Calculated properties

Q: What does r²SCAN+rVV10//rev-vdW-DF2 give for solid In2(tmeda)(Me)6 (molecular crystal, space group P21/c, 2 formula units per primitive cell, hypothetical packing copied from the Ga analogue) (remark: the same calculation in rev-vdW-DF2 missed its lab check on differences between like compounds; melting and decomposition are ignored; the real compound may be bridged, and far less volatile; a very soft mode may overstate the entropy and pressure)?
A: The decadic logarithm of the saturation pressure p_sat in Pa at 75 °C is 0.7.

Q: What does rev-vdW-DF2 give for solid C12H27S3Sb (SMILES CC(C)(C)[S][Sb]([S]C(C)(C)C)[S]C(C)(C)C) (molecular crystal, space group P63, 2 formula units per primitive cell, an ordered model of a disordered crystal) (remark: this method missed its lab check on differences between like compounds; melting and decomposition are ignored; this functional's sublimation energies depend on the pseudopotentials)?
A: The decadic logarithm of the saturation pressure p_sat in Pa at 25 °C is -4.5, the decadic logarithm of the saturation pressure p_sat in Pa at 100 °C is 0.0, the decadic logarithm of the saturation pressure p_sat in Pa at 150 °C is 2.0, the decadic logarithm of the saturation pressure p_sat in Pa at 200 °C is 3.7 and the T_subl at p_sat = 1 Torr is 426 K.

Task: estimate the rev-vdW-DF2 result for solid Ta2(OiPr)8(OMe)2 (molecular crystal, space group P-1, 1 formula unit per primitive cell) (remark: this method missed its lab check on differences between like compounds; melting and decomposition are ignored; this method overstates metal-organics' vapor pressures, on average over tenfold; a very soft mode may overstate the entropy and pressure; this functional's sublimation energies depend on the pseudopotentials).
Answer: decadic logarithm of the saturation pressure p_sat in Pa at 100 °C -0.2

Q: What does r²SCAN+rVV10//rev-vdW-DF2 give for W(C5H4ᵗBu)2Cl2 in the solid state (molecular crystal, space group P21, hypothetical packing copied from the Mo analogue) (remark: the same calculation in rev-vdW-DF2 missed its lab check on differences between like compounds; melting and decomposition are ignored)?
A: The decadic logarithm of the saturation pressure p_sat in Pa at 25 °C is -9.1, the decadic logarithm of the saturation pressure p_sat in Pa at 200 °C is 0.3, the decadic logarithm of the saturation pressure p_sat in Pa at 250 °C is 1.8, the decadic logarithm of the saturation pressure p_sat in Pa at 300 °C is 3.0 and the T_subl at p_sat = 1 Torr is 535 K.

Q: What does rev-vdW-DF2 give for solid Cr(acac)3 (molecular crystal, space group P21/c, 4 formula units per primitive cell) (remark: this method missed its lab check on differences between like compounds; melting and decomposition are ignored; this method overstates metal-organics' vapor pressures, on average over tenfold; this functional's sublimation energies depend on the pseudopotentials)?
A: The decadic logarithm of the saturation pressure p_sat in Pa at 100 °C is 0.4, the decadic logarithm of the saturation pressure p_sat in Pa at 150 °C is 2.6 and the decadic logarithm of the saturation pressure p_sat in Pa at 200 °C is 4.4.

Task: estimate the r²SCAN+rVV10//rev-vdW-DF2 result for solid Ga2(NHtBu)2Cl4 (molecular crystal, space group P21/c, 2 formula units per primitive cell) (remark: the same calculation in rev-vdW-DF2 missed its lab check on differences between like compounds; melting and decomposition are ignored; a very soft mode may overstate the entropy and pressure).
Answer: decadic logarithm of the saturation pressure p_sat in Pa at 100 °C -0.3

Q: What does r²SCAN+rVV10//rev-vdW-DF2 give for solid C15H39N4SbSi3 (SMILES C[Si](C)(C)[N]1CCN2CC[N]([Si](C)(C)C)[Sb]1[N]([Si](C)(C)C)CC2) (molecular crystal, space group R-3, 2 formula units per primitive cell) (remark: the same calculation in rev-vdW-DF2 missed its lab check on differences between like compounds; melting and decomposition are ignored)?
A: The decadic logarithm of the saturation pressure p_sat in Pa at 25 °C is -5.2, the decadic logarithm of the saturation pressure p_sat in Pa at 100 °C is -0.5, the decadic logarithm of the saturation pressure p_sat in Pa at 150 °C is 1.7, the decadic logarithm of the saturation pressure p_sat in Pa at 200 °C is 3.4 and the T_subl at p_sat = 1 Torr is 435 K.

Task: estimate the r²SCAN-D4//rev-vdW-DF2 result for solid Ca(dme)(C5H5)2 (molecular crystal, space group Fdd2, 2 formula units per primitive cell) (remark: the same calculation in rev-vdW-DF2 missed its lab check on differences between like compounds; melting and decomposition are ignored; this method overstates metal-organics' vapor pressures, on average over tenfold).
Answer: decadic logarithm of the saturation pressure p_sat in Pa at 25 °C -4.1, decadic logarithm of the saturation pressure p_sat in Pa at 150 °C 2.0, decadic logarithm of the saturation pressure p_sat in Pa at 200 °C 3.5, decadic logarithm of the saturation pressure p_sat in Pa at 250 °C 4.8 and T_subl at p_sat = 1 Torr 427 K

Q: What does rev-vdW-DF2 give for solid Mg(thf)(C5H5)2 (molecular crystal, space group C2/c, 2 formula units per primitive cell) (remark: this method missed its lab check on differences between like compounds; melting and decomposition are ignored; this method overstates metal-organics' vapor pressures, on average over tenfold; a very soft mode may overstate the entropy and pressure; this functional's sublimation energies depend on the pseudopotentials)?
A: The decadic logarithm of the saturation pressure p_sat in Pa at 25 °C is -3.9, the decadic logarithm of the saturation pressure p_sat in Pa at 75 °C is -0.7, the decadic logarithm of the saturation pressure p_sat in Pa at 125 °C is 1.7, the decadic logarithm of the saturation pressure p_sat in Pa at 175 °C is 3.5 and the T_subl at p_sat = 1 Torr is 409 K.

Q: What does r²SCAN+rVV10//rev-vdW-DF2 give for solid Mn(C14H23)2 (C14H23 has SMILES CC(C)c1cc(C(C)C)c(C(C)C)[cH-]1) (molecular crystal, space group P-1, 1 formula unit per primitive cell) (remark: the same calculation in rev-vdW-DF2 missed its lab check on differences between like compounds; melting and decomposition are ignored)?
A: The decadic logarithm of the saturation pressure p_sat in Pa at 25 °C is -8.3, the decadic logarithm of the saturation pressure p_sat in Pa at 150 °C is -0.5, the decadic logarithm of the saturation pressure p_sat in Pa at 200 °C is 1.4, the decadic logarithm of the saturation pressure p_sat in Pa at 250 °C is 3.0 and the T_subl at p_sat = 1 Torr is 494 K.

Task: estimate the r²SCAN-D4//rev-vdW-DF2 result for solid C6H17BClN (SMILES CC[N+]([BH2-]Cl)(CC)CC) (molecular crystal, space group P21, 2 formula units per primitive cell) (remark: the same calculation in rev-vdW-DF2 missed its lab check on differences between like compounds; melting and decomposition are ignored).
Answer: decadic logarithm of the saturation pressure p_sat in Pa at 25 °C 0.4, decadic logarithm of the saturation pressure p_sat in Pa at 50 °C 1.6, decadic logarithm of the saturation pressure p_sat in Pa at 100 °C 3.5, decadic logarithm of the saturation pressure p_sat in Pa at 150 °C 4.9 and T_subl at p_sat = 1 Torr 335 K